Simulation summary

With PBEsol on HSE06 geometries, we obtain for a pair made of a N vacancy and Hf on the Si site in β-silicon nitride (charge 0, spin 1/2, on the N site with 3 Si at a mean 1.73 Å, about Cs symmetry, nucleus: Si with 3 N at 1.72 to 1.79 Å, 2.66 Å from the atom with the most spin) a spin-up minus spin-down electron count in the atom's Voronoi cell of 0.187 electrons.
With HSE06, we obtain for a pair made of Ta on the Hf site and Sr on the Hf site in ordered Hf₀.₅Zr₀.₅O₂ (Pc, #7) (polar orthorhombic phase, Hf and Zr in alternate (001) planes, charge 0, spin 1/2, about C1 symmetry, nucleus: Sr with 8 O at 2.32 to 3.05 Å, part of the defect, 2.33 Å from the atom with the most spin) (remark: this charge is never the stable one) a spin-up minus spin-down electron count in the atom's Voronoi cell of 0.021 electrons, a s-orbital spin population in the atom's PAW sphere of 0.008 electrons, a p contribution to the site's PAW-sphere spin magnetisation of 0.013 electrons, a d-projected spin magnetization within the atom's PAW sphere of 0.013 electrons and an atomic f spin population ρ_f (PAW sphere) of 0.003 electrons.
With DD-PBE0 on HSE06 geometries, we obtain for a pair made of Sn on the Si site and Al on the Si site in alpha-quartz silica (P3₂21, #154) (charge 0, spin 1/2, about C1 symmetry, nucleus: Si with 4 O at 1.59 to 1.62 Å, 3.34 Å from the atom with the most spin) (remark: HSE06, which gave the structure, may spread the hole too far) a spin-up minus spin-down electron count in the atom's Voronoi cell of -0.001 electrons.
Calculations on Cl on O's site next to Sr on Zr's site in monoclinic ZrO2 (P21/c) (charge -2, spin 1/2, on the O site with 3 Zr at a mean 2.09 Å, about C1 symmetry, nucleus: Zr with 7 O at 2.06 to 2.30 Å, 3.09 Å from the atom with the most spin) with r²SCAN on HSE06 geometries yield a spin-up minus spin-down electron count in the atom's Voronoi cell of 0.189 electrons.
Calculations on vanadium (V, which isn't a vacancy) on Si's site next to a vacancy of C in 4H-SiC (P63mc) (4H polytype, charge +2, spin 1/2, on the hexagonal site of C and the quasi-cubic site of Si, about Cs symmetry, nucleus: V with 3 C at 1.93 to 2.06 Å, part of the defect and with the most spin) with DD-PBE0 on HSE06 geometries yield a spin-up minus spin-down electron count in the atom's Voronoi cell of 0.989 electrons.
Calculations on N on O's site next to Sc on Hf's site in HfO2 (Pca21) (charge +3, spin 1/2, on the O site with 3 Hf at a mean 2.10 Å, about C1 symmetry, nucleus: Hf with 6 O at 2.04 to 2.23 Å and 1 N at 2.30 Å, 2.3 Å from the atom with the most spin) with PBEsol on HSE06 geometries (remark: the electron may be partly the host's own) yield a spin-up minus spin-down electron count in the atom's Voronoi cell of 0.006 electrons.
With HSE06, we obtain for a pair made of interstitial H and a P vacancy in gallium phosphide (charge -1, spin 1/2, about Cs symmetry, nucleus: Ga with 4 P at 2.35 to 2.37 Å, 3.97 Å from the atom with the most spin) a spin-up minus spin-down electron count in the atom's Voronoi cell of 0.029 electrons, a s-orbital spin population in the atom's PAW sphere of 0.009 electrons, a p contribution to the site's PAW-sphere spin magnetisation of 0.014 electrons and a d-projected spin magnetization within the atom's PAW sphere of 0.004 electrons.
Calculations on a pair made of interstitial Cr and an In substitutional in silicon (charge 0, spin 5/2, about C3v symmetry, nucleus: Si with 4 Si at 2.35 to 2.36 Å, 4.5 Å from the atom with the most spin, mean of 3 alike) with HSE06 yield a spin-up minus spin-down electron count in the atom's Voronoi cell of 0.007 electrons, a s-orbital spin population in the atom's PAW sphere of 0.001 electrons and a d-projected spin magnetization within the atom's PAW sphere of 0.001 electrons.
With PBEsol on HSE06 geometries, we obtain for a pair made of Fe on the Ga site and As on the N site in gallium nitride (charge +2, spin 5/2, about Cs symmetry, nucleus: Ga with 4 N at 1.91 to 1.98 Å, 2.78 Å from the atom with the most spin) (remark: a state with opposed spins is lower; not HSE06's ground state; not a gapped ground state in this method) a spin-up minus spin-down electron count in the atom's Voronoi cell of 0.007 electrons.
With HSE06, we obtain for a pair made of Al on the Si site and Al on the Si site in zircon-type hafnium silicate (charge -1, spin 1/2, about Cs symmetry, nucleus: Hf with 8 O at 2.07 to 2.32 Å, 2.19 Å from the atom with the most spin) (remark: this charge is never the stable one) a spin-up minus spin-down electron count in the atom's Voronoi cell of -0.011 electrons, a p contribution to the site's PAW-sphere spin magnetisation of -0.001 electrons and a d-projected spin magnetization within the atom's PAW sphere of -0.011 electrons.
With PBEsol on HSE06 geometries, we obtain for Fe on Ge's site in diamond-cubic Ge (Fd-3m) (at the measured lattice, charge -2, spin 2, about D2d symmetry, nucleus: Ge with 4 Ge at 2.45 Å, 7.99 Å from the atom with the most spin, mean of 8 alike) (remark: another electronic state than HSE06's) a spin-up minus spin-down electron count in the atom's Voronoi cell of 0.008 electrons.
Calculations on Os on the Sn site in tetragonal rutile tin dioxide (charge +3, spin 1/2, about D2h symmetry, nucleus: Sn with 6 O at 2.03 to 2.18 Å, 3.24 Å from the atom with the most spin, mean of 2 alike) with PBEsol on HSE06 geometries yield a spin-up minus spin-down electron count in the atom's Voronoi cell of 0.026 electrons.
With r²SCAN on HSE06 geometries, we obtain for a Mn substitutional in carbon (Fd-3m, #227) (charge 0, spin 1/2, about D2d symmetry, nucleus: C with 4 C at 1.53 to 1.55 Å, 3.92 Å from the atom with the most spin, mean of 8 alike) a spin-up minus spin-down electron count in the atom's Voronoi cell of -0.002 electrons.
With PBEsol on HSE06 geometries, we obtain for a pair made of Zr on the Al site and S on the N site in aluminum nitride (charge 0, spin 1, about C3v symmetry, nucleus: Al with 4 N at 1.83 to 1.91 Å, 3.2 Å from the atom with the most spin, mean of 6 alike) a spin-up minus spin-down electron count in the atom's Voronoi cell of 0.025 electrons.
Calculations on vanadium on the Ti site in anatase titanium dioxide (charge +2, spin 1/2, about C1 symmetry, nucleus: V with 6 O at 1.69 to 2.09 Å, part of the defect, 2.09 Å from the atom with the most spin) with r²SCAN on HSE06 geometries (remark: a lower, rearranged state exists) yield a spin-up minus spin-down electron count in the atom's Voronoi cell of -0.028 electrons.
Calculations on a pair made of Si on the Al site and Mg on the Al site in theta-alumina (charge -1, spin 1/2, on the Al site with 4 O at a mean 1.77 Å and the Al site with 6 O at a mean 1.93 Å, about C1 symmetry, nucleus: Si with 4 O at 1.68 to 1.77 Å, part of the defect and with the most spin) with PBEsol on HSE06 geometries (remark: this charge is never the stable one) yield a spin-up minus spin-down electron count in the atom's Voronoi cell of 0.333 electrons.